compound	space group	functional	remark	enthalpy of formation [eV per atom]
Hf2ZrPt3Al3	Amm2, no. 38	r²SCAN	-	-1.1
Ba3As	R-3m, no. 166	HSE	doubtful: it includes the strain energy of another functional's geometry	-0.7
Hf5Mn4Fe	P4/mmm, no. 123	r²SCAN	-	0.0
ScCuOS	P4/nmm, no. 129	r2SCAN-L	doubtful: it includes the strain energy of another functional's geometry	-2.0
Pd2Au5Hg2	C2/m	r²SCAN	-	0.0
Au3TaSeS3	R3m, no. 160	PET-OMat-S (machine-learned potential)	-	-0.4
LiScTi2O6	Pmc21	r²SCAN	-	-3.4
Cu2GeSe2Te	Imm2, no. 44	PET-MAD-S 1.6 (machine-learned potential)	-	-0.2